reaction in which H2SO5 oxidizes the Si-Si bond of the silicon model cluster Si(SiH3)F2-SiH3 in water, 3 further explicit waters, etchant at 1 mol/L, its parts already together, multistep oxidation | PBE0-D3(BJ)/SMD//B3LYP-D4 (remark: this method missed its lab check; a structure keeps a stray imaginary mode) | complexation free energy at 25 °C (reactant complex minus separated reactants) 23.9 kJ/mol
oxidation of the Si–Ge bond in SiH2(GeH3)-GeH3 (a cluster model of SiGe) by aqueous H2O2 in the presence of H3O⁺, 3 further explicit waters, etchant at 1 mol/L, its parts already together, one-step oxidation | ωB97M-V/SMD//B3LYP-D4 (remark: this method missed its lab check) | complexation free energy at 25 °C (reactant complex minus separated reactants) 21.2 kJ/mol | Gibbs energy of the transition state relative to the separated reactants (Si-O forms, Ge-O forms, Si-Ge breaks, O-O breaks and 2 H transfers, 25 °C) 131.4 kJ/mol | ΔG of the product complex vs. separated reactants (25 °C) -411.5 kJ/mol
aqueous cleavage of the Si-Si bond of SiH3-SiH3 (a cluster model of silicon) by acid hydrolysis with H3O⁺, 3 further explicit waters, etchant at 1 mol/L, direct path with no adduct | ωB97M-V/C-PCM//B3LYP-D4 (remark: this method missed its lab check; probably too high, as the hydronium must stay beside the bond) | complexation free energy at 25 °C (reactant complex minus separated reactants) 40.7 kJ/mol | Gibbs free energy of the transition state (Si–O formation, Si–Si cleavage and 2 H transfers) relative to the separated reactants at 25 °C 177.3 kJ/mol | ΔG of the product complex vs. separated reactants (25 °C) -28.2 kJ/mol
the aqueous cleavage of the Si-N bond of Si(NH2)F2-NH2 (a cluster model of silicon nitride) by H3PO4, 3 further explicit waters, etchant at 1 mol/L, associative path | ωB97M-V/SMD//B3LYP-D4 (remark: this method missed its lab check) | complexation free energy at 25 °C (reactant complex minus separated reactants) 21.9 kJ/mol | ΔG‡(TS1) vs. separated reactants (Si–O formation + H transfer, 25 °C) 28.4 kJ/mol | Gibbs energy change from the separated reactants to the first intermediate (adduct) at 25 °C 25.7 kJ/mol | G_rel of intermediate 2 (adduct, 25 °C, reference: reactants at infinite separation) -31.0 kJ/mol | free energy of adduct intermediate IM3 with respect to the isolated reactants at 25 °C -34.9 kJ/mol | ΔG(separated reactants → H-transfer TS3) at 25 °C -12.9 kJ/mol
aqueous cleavage of the Si-Si bond of SiH3-SiH3 (a cluster model of silicon) by HF with acetic acid, 3 further explicit waters, etchant at 1 mol/L, its parts already together, direct path with no adduct | PBE0-D3(BJ)/SMD//B3LYP-D4 (remark: this method missed its lab check) | complexation free energy at 25 °C (reactant complex minus separated reactants) 30.0 kJ/mol | Gibbs free energy of the transition state (Si–F formation, Si–Si cleavage and 4 H transfers) relative to the separated reactants at 25 °C 110.6 kJ/mol | ΔG of the product complex vs. separated reactants (25 °C) -35.7 kJ/mol
H2O2-mediated Al–O bond scission in the Al2O3 model cluster Al(OH)F(H2O)-OAl(OH)2(H2O) in water without cleavage of the etchant's O–O bond, 3 further explicit waters, etchant at 1 mol/L, a path on which the metal first binds the new group | ωB97M-V/C-PCM//B3LYP-D4 (remark: this method missed its lab check; includes the metal's uptake of water; the metal may hold too few waters; forms with a further bridge, which can be much lower, were left out) | complexation free energy at 25 °C (reactant complex minus separated reactants) -8.8 kJ/mol | Gibbs energy of activation Δ‡G for TS1 measured from the isolated reactants (formation of the Al-O bond, 25 °C) -12.2 kJ/mol | free energy of intermediate 1 (bond not yet cleaved, new ligand other than water bound to the metal) at 25 °C with respect to the separated reactants -29.8 kJ/mol | Gibbs free energy of TS2 (3 H transfers) relative to the separated reactants at 25 °C -4.7 kJ/mol | ΔG(IM2) relative to isolated reactants (bond unbroken, new metal-bound group other than H₂O, T = 25 °C) -40.8 kJ/mol | relative Gibbs energy of TS3 (Al-O scission, 25 °C, separated reactants = 0) 18.1 kJ/mol
the aqueous cleavage of the B-F bond of [B(OH)2F-F]⁻ by OH⁻, 3 further explicit waters, etchant at 1 mol/L, dissociative path | ωB97M-V/C-PCM//B3LYP-D4 (remark: this method missed its lab check; continuum solvation is poor at so high a charge) | complexation free energy at 25 °C (reactant complex minus separated reactants) 28.1 kJ/mol | Gibbs energy of the first transition state relative to the separated reactants (B-F breaks, 25 °C) 68.1 kJ/mol | ΔG(intermediate) vs. separated reactants (bond broken, site left vacant, 25 °C) 33.9 kJ/mol | relative Gibbs energy of TS2 (B-O formation and H transfer, 25 °C, separated reactants = 0) 72.8 kJ/mol | ΔG of the product complex vs. separated reactants (25 °C) -3.9 kJ/mol
B–O bond rupture in the monoanion [BF2(OH)-OH]⁻ on reaction with HF in aqueous medium, 3 further explicit waters, etchant at 1 mol/L, dissociative path | ωB97M-V/SMD//B3LYP-D4 (remark: this method missed its lab check) | complexation free energy at 25 °C (reactant complex minus separated reactants) 8.4 kJ/mol | ΔG(intermediate) vs. separated reactants (bond broken, site left vacant, 25 °C) 54.0 kJ/mol | ΔG of the product complex vs. separated reactants (25 °C) -12.5 kJ/mol
aqueous cleavage of the Hf-O bond of Hf(OH)3-OTi(OH)3 (a cluster model of doped or mixed HfO2) by H2O2 (keeping its O-O bond), 3 further explicit waters, etchant at 1 mol/L, a path on which the metal first binds the new group | PBE0-D3(BJ)/SMD//B3LYP-D4 (remark: this method missed its lab check; includes the metal's uptake of water; the metal may hold too few waters; forms with a further bridge, which can be much lower, were left out) | complexation free energy at 25 °C (reactant complex minus separated reactants) -46.5 kJ/mol | G_rel of the 1st TS (Hf–O formation with 2-fold H transfer, 25 °C, separated reactants as reference) -2.6 kJ/mol | free energy of intermediate 1 (bond not yet cleaved, new ligand other than water bound to the metal) at 25 °C with respect to the separated reactants -47.1 kJ/mol | Gibbs energy at 25 °C of the 2nd TS (Hf–O bond formation, 2 hydrogen transfers) minus that of the separated reactants -8.2 kJ/mol | ΔG(IM2) relative to isolated reactants (bond unbroken, new metal-bound group other than H₂O, T = 25 °C) -30.4 kJ/mol | relative Gibbs energy of TS3 (Hf-O scission, 25 °C, separated reactants = 0) 8.4 kJ/mol
aqueous-phase scission of the scandium–oxygen bond in ScF2(H2O)-OSc(OH)2(H2O) (a molecular model for Sc2O3) by HF, 3 further explicit waters, etchant at 1 mol/L, a path on which the metal first binds the new group | PBE0-D3(BJ)/SMD//B3LYP-D4 (remark: this method missed its lab check; includes the metal's uptake of water; the metal may hold too few waters; forms with a further bridge, which can be much lower, were left out) | complexation free energy at 25 °C (reactant complex minus separated reactants) -66.1 kJ/mol | Gibbs energy of activation Δ‡G for TS1 measured from the isolated reactants (formation of the Sc-F bond, 25 °C) -45.5 kJ/mol | ΔG of the intermediate vs. separated reactants (bond intact, new ligand other than H2O on the metal, 25 °C) -102.5 kJ/mol | ΔG of the product complex vs. separated reactants (25 °C) -65.3 kJ/mol
the aqueous cleavage of the Si-H bond of Si(OH)2F-H by water, 3 further explicit waters, in pure water, associative path | PBE0-D3(BJ)/SMD//B3LYP-D4 (remark: this method missed its lab check) | complexation free energy at 25 °C (reactant complex minus separated reactants) 4.6 kJ/mol | G_rel of the 1st TS (Si–O formation with 2-fold H transfer, 25 °C, separated reactants as reference) 59.8 kJ/mol | ΔGIM relative to the sum of the isolated reactants (adduct intermediate, T = 25 °C) 55.7 kJ/mol | Gibbs free energy ΔG at 25 °C of the second transition state, in which the Si–H bond breaks and hydrogen is transferred, referenced to infinitely separated reactants 75.7 kJ/mol | ΔG of the product complex vs. separated reactants (25 °C) -66.1 kJ/mol
aqueous oxidation of the Si-Si bond of Si(OSiH3)3-SiH3 (a cluster model of silicon under its native oxide) by peracetic acid, 3 further explicit waters, etchant at 1 mol/L, multistep oxidation | ωB97M-V/C-PCM//B3LYP-D4 (remark: this method missed its lab check) | complexation free energy at 25 °C (reactant complex minus separated reactants) 36.3 kJ/mol | ΔGIM relative to the sum of the isolated reactants (adduct intermediate, T = 25 °C) 83.7 kJ/mol | ΔG(isolated reactants → TS2) at 25 °C (Si-O formation, Si-Si and O-O cleavage and 2 H transfers in TS2) 96.8 kJ/mol | ΔG of the product complex vs. separated reactants (25 °C) -514.4 kJ/mol
the aqueous cleavage of the Si-O bond of Si(OH)3-OPO(OH)2 (a cluster model of phosphosilicate glass) by HF with H3O⁺, 3 further explicit waters, etchant at 1 mol/L, its parts already together, associative path | ωB97M-V/SMD//B3LYP-D4 (remark: this method missed its lab check) | complexation free energy at 25 °C (reactant complex minus separated reactants) 5.2 kJ/mol | G_rel of the 1st TS (Si–F formation with 2-fold H transfer, 25 °C, separated reactants as reference) 31.8 kJ/mol | Gibbs energy change from the separated reactants to the first intermediate (adduct) at 25 °C -16.2 kJ/mol | G_rel of the 2nd TS (H transfer, 25 °C, reference: reactants at infinite separation) -1.8 kJ/mol | G_rel of intermediate 2 (adduct, 25 °C, reference: reactants at infinite separation) -12.1 kJ/mol | relative Gibbs energy of TS3 (Si-O scission, 25 °C, separated reactants = 0) -4.1 kJ/mol
Ga-As hydrolysis step in acidic wet etching of GaAs (modeled by the Ga(OH)2(H2O)-AsH2 cluster) with aqueous H3O⁺, 3 further explicit waters, etchant at 1 mol/L, hydrolysis | PBE0-D3(BJ)/SMD//B3LYP-D4 (remark: this method missed its lab check; includes the metal's uptake of water; the metal may hold too few waters) | complexation free energy at 25 °C (reactant complex minus separated reactants) -17.0 kJ/mol | ΔG(TS1) vs. separated reactants (H transfer, 25 °C) 45.4 kJ/mol | Gibbs free energy of the intermediate (bond intact, no new ligand other than water on the metal) relative to the separated reactants at 25 °C 7.0 kJ/mol | ΔG of the product complex vs. separated reactants (25 °C) 3.9 kJ/mol
neutral aqueous hydrolysis of SiHF2-H at the Si–H bond, 3 further explicit waters, in pure water, associative path | r²SCAN-D4/SMD//B3LYP-D4 (remark: this method missed its lab check) | complexation free energy at 25 °C (reactant complex minus separated reactants) 26.1 kJ/mol | ΔG‡(TS1) vs. separated reactants (Si–O formation + H transfer, 25 °C) 45.4 kJ/mol | Gibbs free energy ΔG at 25 °C of the second transition state, in which the Si–H bond breaks and hydrogen is transferred, referenced to infinitely separated reactants 42.0 kJ/mol | ΔG of the product complex vs. separated reactants (25 °C) -89.3 kJ/mol
Si nitride Si-N bond cleavage by HF + H3O⁺ (Si(OH)3-NHSi(OH)3 cluster, water as solvent), 3 further explicit waters, etchant at 1 mol/L, its parts already together, associative path | LC-ωPBE-D3(BJ)/SMD//B3LYP-D4 (remark: this method missed its lab check) | complexation free energy at 25 °C (reactant complex minus separated reactants) 22.9 kJ/mol | ΔGIM relative to the sum of the isolated reactants (adduct intermediate, T = 25 °C) -27.1 kJ/mol | ΔG_TS2 relative to the free reactants (Si-N breaking, T = 25 °C) 4.2 kJ/mol | ΔG of the product complex vs. separated reactants (25 °C) -67.2 kJ/mol
the aqueous cleavage of the Ge-H bond of GeH3-H by HF2⁻, 3 further explicit waters, etchant at 1 mol/L, direct path with no adduct | ωB97M-V/C-PCM//B3LYP-D4 (remark: this method missed its lab check) | complexation free energy at 25 °C (reactant complex minus separated reactants) 34.0 kJ/mol | ΔGTS relative to the free reactants at 25 °C (Ge–F formed, Ge–H broken, H transferred) 132.6 kJ/mol | ΔG of the product complex vs. separated reactants (25 °C) 11.5 kJ/mol
HF-assisted hydrolysis of the Si–H bond of the silicon cluster model SiH(SiH3)2-H in aqueous solution, 3 further explicit waters, etchant at 1 mol/L, associative path | LC-ωPBE-D3(BJ)/SMD//B3LYP-D4 (remark: this method missed its lab check) | complexation free energy at 25 °C (reactant complex minus separated reactants) 30.8 kJ/mol | ΔG‡(TS1) vs. separated reactants (Si–O formation + H transfer, 25 °C) 131.7 kJ/mol | ΔGIM relative to the sum of the isolated reactants (adduct intermediate, T = 25 °C) 127.2 kJ/mol | ΔG of the product complex vs. separated reactants (25 °C) -14.2 kJ/mol
the aqueous cleavage of the Si-Ge bond of SiH2(GeH3)-GeH3 (a cluster model of SiGe) by water (helped by NH3), 3 further explicit waters, etchant at 1 mol/L, direct path with no adduct | PBE0-D3(BJ)/SMD//B3LYP-D4 (remark: this method missed its lab check) | complexation free energy at 25 °C (reactant complex minus separated reactants) 27.2 kJ/mol | relative free energy of the first TS at 25 °C (Si–O formation, Si–Ge rupture and H transfer, separated reactants taken as zero) 74.2 kJ/mol | Gibbs free energy of the intermediate (bond cleaved, new group on the central atom) relative to the separated reactants at 25 °C 49.7 kJ/mol | G_rel of the 2nd TS (H transfer, 25 °C, reference: reactants at infinite separation) 54.4 kJ/mol | ΔG of the product complex vs. separated reactants (25 °C) -18.5 kJ/mol
the aqueous cleavage of the Si-O bond of Si(OH)3-OSi(OH)3 (a cluster model of SiO2) by water, no further explicit waters, etchant at 1 mol/L, associative path | DLPNO-CCSD(T)/CBS//B3LYP-D4 plus ωB97M-V/SMD solvation (remark: this method missed its lab check) | complexation free energy at 25 °C (reactant complex minus separated reactants) 4.3 kJ/mol | Gibbs energy of activation Δ‡G for TS1 measured from the isolated reactants (formation of the Si-O bond, 25 °C) 100.5 kJ/mol | ΔGIM relative to the sum of the isolated reactants (adduct intermediate, T = 25 °C) 96.2 kJ/mol | Gibbs energy of the Si–O cleavage/H-transfer transition state TS2 at 25 °C relative to the reactants at infinite separation 143.8 kJ/mol | ΔG of the product complex vs. separated reactants (25 °C) 28.7 kJ/mol
Si-C bond breaking by aqueous F⁻ etchant on SiC or SiCO (both represented by the Si(OH)3-CH2SiH3 cluster), 2 further explicit waters, etchant at 1 mol/L, associative path | LC-ωPBE-D3(BJ)/SMD//B3LYP-D4 (remark: this method missed its lab check) | complexation free energy at 25 °C (reactant complex minus separated reactants) 5.1 kJ/mol | Gibbs energy of activation Δ‡G for TS1 measured from the isolated reactants (formation of the Si-F bond, 25 °C) 42.4 kJ/mol | ΔGIM relative to the sum of the isolated reactants (adduct intermediate, T = 25 °C) 35.4 kJ/mol | G_rel(TS2) at 25 °C (Si–C bond rupture and H transfer, separated reactants = 0) 135.9 kJ/mol | ΔG of the product complex vs. separated reactants (25 °C) -47.9 kJ/mol
the aqueous oxidation of the Si-Ge bond of SiH2F-GeH3 (a cluster model of SiGe) by HO2⁻, 3 further explicit waters, etchant at 1 mol/L, multistep oxidation | r²SCAN-D4/SMD//B3LYP-D4 (remark: this method missed its lab check) | complexation free energy at 25 °C (reactant complex minus separated reactants) 23.0 kJ/mol | ΔGIM relative to the sum of the isolated reactants (adduct intermediate, T = 25 °C) -38.6 kJ/mol | relative Gibbs energy of TS2 at 25 °C (forming Ge–O, breaking Si–Ge and O–O, separated reactants = 0) -40.7 kJ/mol | ΔG of the product complex vs. separated reactants (25 °C) -462.7 kJ/mol
the aqueous cleavage of the Si-N bond of Si(CH2SiH3)(OH)2-NHSiH3 (a cluster model of SiCN) by H3PO4, 3 further explicit waters, etchant at 1 mol/L, associative path | ωB97M-V/SMD//B3LYP-D4 (remark: this method missed its lab check) | complexation free energy at 25 °C (reactant complex minus separated reactants) 23.1 kJ/mol | Gibbs energy of activation Δ‡G for TS1 measured from the isolated reactants (formation of the Si-O bond, 25 °C) 39.3 kJ/mol | ΔGIM relative to the sum of the isolated reactants (adduct intermediate, T = 25 °C) 15.5 kJ/mol | ΔG_TS2 relative to the free reactants (Si-N breaking, T = 25 °C) 15.8 kJ/mol | ΔG of the product complex vs. separated reactants (25 °C) -35.9 kJ/mol
aqueous oxidation of the Si-H bond of Si(OSiH3)(SiH3)(OH)-H (a cluster model of silicon with oxygen) by H2O2, 3 further explicit waters, etchant at 1 mol/L, multistep oxidation | r²SCAN-D4/SMD//B3LYP-D4 (remark: this method missed its lab check) | complexation free energy at 25 °C (reactant complex minus separated reactants) 21.2 kJ/mol | ΔGIM relative to the sum of the isolated reactants (adduct intermediate, T = 25 °C) 47.7 kJ/mol | relative Gibbs energy of TS2 at 25 °C (forming H-O, breaking Si-H and O-O, transferring H, separated reactants = 0) 54.6 kJ/mol | ΔG of the product complex vs. separated reactants (25 °C) -438.3 kJ/mol